Computed values

Q: What does the study of a defect (r2SCAN, against HSE06's band edges) give for Na on Ca's site in Ca3CdO4 (P2/c)?
A: The defect formation energy for a midgap Fermi level, minimized over the allowed atomic chemical potentials is -0.52 eV.

Task: estimate the the study of a defect (r2SCAN, against HSE06's band edges) result for interstitial H in Mg10Zn5RuF32 (Pmmm).
Answer: defect formation energy for a midgap Fermi level, minimized over the allowed atomic chemical potentials 0.62 eV

Q: What does the study of a defect (r2SCAN, against HSE06's band edges) give for a H interstitial (H_i) in HgZn2Be3Te6 (Pmc21, no. 26)?
A: The defect formation energy for a midgap Fermi level, minimized over the allowed atomic chemical potentials is 1.37 eV.

Task: estimate the the study of a defect (r2SCAN, against HSE06's band edges, with one trapped carrier's self-interaction removed) result for interstitial H in Ga2Ti2O7 (C2/c).
Answer: defect formation energy for a midgap Fermi level, minimized over the allowed atomic chemical potentials -0.06 eV

Q: What does the study of a defect (r2SCAN+rVV10, against HSE06's band edges, with one trapped carrier's self-interaction removed) give for a Li atom occupying a Be lattice site (Li_Be) in ZnBe3Se4 (Pmn21, no. 31)?
A: The defect formation energy for a midgap Fermi level, minimized over the allowed atomic chemical potentials is -0.33 eV.

Q: What does the study of a defect (r2SCAN, against HSE06's band edges) give for a F interstitial (F_i) in chalcopyrite BeGeN2?
A: The defect formation energy for a midgap Fermi level, minimized over the allowed atomic chemical potentials is 6.21 eV and the formation energy of interstitial F at mid-gap, referenced to elemental F is 1.72 eV.

Q: What does the study of a defect (r2SCAN+rVV10, against HSE06's band edges) give for interstitial H in In4AsP3 (Amm2)?
A: The defect formation energy for a midgap Fermi level, minimized over the allowed atomic chemical potentials is 1.52 eV.

Task: estimate the the study of a defect (r2SCAN, against HSE06's band edges, with one trapped carrier's self-interaction removed) result for N on O's site in Cu2InGaO4 (P-3m1).
Answer: defect formation energy for a midgap Fermi level, minimized over the allowed atomic chemical potentials 3.16 eV

Q: What does the study of a defect (r2SCAN+rVV10, against HSE06's band edges, with one trapped carrier's self-interaction removed) give for Li on Mg's site in NiAs-type MgSe (P63/mmc)?
A: The defect formation energy for a midgap Fermi level, minimized over the allowed atomic chemical potentials is -0.58 eV.

Q: What does the study of a defect (r2SCAN, against HSE06's band edges, with one trapped carrier's self-interaction removed) give for an Al atom occupying a Ti lattice site (Al_Ti) in TiGeO4 (Cmmm, no. 65)?
A: The defect formation energy for a midgap Fermi level, minimized over the allowed atomic chemical potentials is 0.47 eV.

Q: What does the study of a defect (r2SCAN+rVV10, against HSE06's band edges) give for a H interstitial (H_i) in Be2GeSiAs4 (Pc, no. 7)?
A: The defect formation energy for a midgap Fermi level, minimized over the allowed atomic chemical potentials is 1.81 eV.

Task: estimate the the study of a defect (r2SCAN, against HSE06's band edges) result for an Ag interstitial (Ag_i) in CdSiN2 (Pna21, no. 33).
Answer: defect formation energy for a midgap Fermi level, minimized over the allowed atomic chemical potentials 5.30 eV and formation energy of interstitial Ag at mid-gap, referenced to elemental Ag 5.11 eV

Task: estimate the the study of a defect (r2SCAN, against HSE06's band edges, with one trapped carrier's self-interaction removed) result for an In atom occupying a Sn lattice site (In_Sn) in AgSnF5 (C2/c, no. 15).
Answer: defect formation energy for a midgap Fermi level, minimized over the allowed atomic chemical potentials 0.42 eV

Task: estimate the the study of a defect (r2SCAN, against HSE06's band edges) result for a Cu interstitial (Cu_i) in InAl3N4 (Cm, no. 8).
Answer: defect formation energy for a midgap Fermi level, minimized over the allowed atomic chemical potentials 3.46 eV and formation energy of interstitial Cu at mid-gap, referenced to elemental Cu 3.23 eV

Task: estimate the the study of a defect (r2SCAN, against HSE06's band edges) result for a vanadium atom occupying an Al lattice site in Ca3AlP3 (P63/m, no. 176).
Answer: defect formation energy for a midgap Fermi level, minimized over the allowed atomic chemical potentials 2.22 eV

Q: What does the study of a defect (r2SCAN, against HSE06's band edges) give for an Au interstitial (Au_i) in tantalum orthoborate (I41/amd, no. 141)?
A: The defect formation energy for a midgap Fermi level, minimized over the allowed atomic chemical potentials is 8.67 eV and the formation energy of interstitial Au at mid-gap, referenced to elemental Au is 8.67 eV.

Q: What does the study of a defect (r2SCAN+rVV10, against HSE06's band edges) give for the Te vacancy (V_Te) in Li5InTe3 (Pnma, no. 62)?
A: The defect formation energy for a midgap Fermi level, minimized over the allowed atomic chemical potentials is 2.48 eV.

Q: What does the study of a defect (r2SCAN+rVV10, against HSE06's band edges) give for a Pd atom occupying an Ag lattice site (Pd_Ag) in AgCdBeBS4 (I-4, no. 82)?
A: The defect formation energy for a midgap Fermi level, minimized over the allowed atomic chemical potentials is 0.88 eV.

Task: estimate the the study of a defect (r2SCAN+rVV10, against HSE06's band edges) result for a H interstitial (H_i) in CdZnTe2 (R3m, no. 160).
Answer: defect formation energy for a midgap Fermi level, minimized over the allowed atomic chemical potentials 2.11 eV

Q: What does the study of a defect (r2SCAN, against HSE06's band edges) give for a Zn atom occupying a Ga lattice site (Zn_Ga) in alpha-silver gallate?
A: The defect formation energy for a midgap Fermi level, minimized over the allowed atomic chemical potentials is 1.16 eV.

Q: What does the study of a defect (r2SCAN, against HSE06's band edges) give for a substitutional In atom (In_Ge) in germanium (P43212, no. 96)?
A: The defect formation energy for a midgap Fermi level, minimized over the allowed atomic chemical potentials is 0.49 eV.

Q: What does the study of a defect (r2SCAN, against HSE06's band edges) give for a H interstitial (H_i) in aeschynite-type calcium metatantalate?
A: The defect formation energy for a midgap Fermi level, minimized over the allowed atomic chemical potentials is -0.26 eV.

Q: What does the study of a defect (r2SCAN, against HSE06's band edges) give for Li on Be's site in Be3B2O3N2 (R3m)?
A: The defect formation energy for a midgap Fermi level, minimized over the allowed atomic chemical potentials is -1.28 eV.

Task: estimate the the study of a defect (r2SCAN, against HSE06's band edges) result for interstitial H in Zn2As2O7 (C2/c).
Answer: defect formation energy for a midgap Fermi level, minimized over the allowed atomic chemical potentials 0.32 eV

Task: estimate the the study of a defect (r2SCAN, against HSE06's band edges) result for a H interstitial (H_i) in Cu7HgTeI7 (R3m, no. 160).
Answer: defect formation energy for a midgap Fermi level, minimized over the allowed atomic chemical potentials 1.51 eV

Task: estimate the the study of a defect (r2SCAN+rVV10, against HSE06's band edges) result for a H interstitial (H_i) in MoSeI (F-43m, no. 216).
Answer: defect formation energy for a midgap Fermi level, minimized over the allowed atomic chemical potentials 2.00 eV

Task: estimate the the study of a defect (r2SCAN, against HSE06's band edges) result for an In atom occupying a Ge lattice site (In_Ge) in germanium monoarsenide (R-3, no. 148).
Answer: defect formation energy for a midgap Fermi level, minimized over the allowed atomic chemical potentials 0.83 eV

Q: What does the study of a defect (r2SCAN+rVV10, against HSE06's band edges) give for interstitial H in Ca2BeAs2 (Ibam)?
A: The defect formation energy for a midgap Fermi level, minimized over the allowed atomic chemical potentials is 1.48 eV.

Q: What does the study of a defect (r2SCAN, against HSE06's band edges) give for interstitial Ni in Ca2MgWO6 (P21/c)?
A: The defect formation energy for a midgap Fermi level, minimized over the allowed atomic chemical potentials is 2.02 eV and the formation energy of interstitial Ni at mid-gap, referenced to elemental Ni is 2.02 eV.

Q: What does the study of a defect (r2SCAN+rVV10, against HSE06's band edges) give for a H interstitial (H_i) in Zn3BeTe4 (R3m, no. 160)?
A: The defect formation energy for a midgap Fermi level, minimized over the allowed atomic chemical potentials is 1.08 eV.

Task: estimate the the study of a defect (r2SCAN, against HSE06's band edges) result for a H interstitial (H_i) in indium monobromide (Cmcm, no. 63).
Answer: defect formation energy for a midgap Fermi level, minimized over the allowed atomic chemical potentials 1.68 eV

Task: estimate the the study of a defect (r2SCAN, against HSE06's band edges) result for a P atom occupying a S lattice site (P_S) in Cu2AlBS4 (I-4, no. 82).
Answer: defect formation energy for a midgap Fermi level, minimized over the allowed atomic chemical potentials 1.20 eV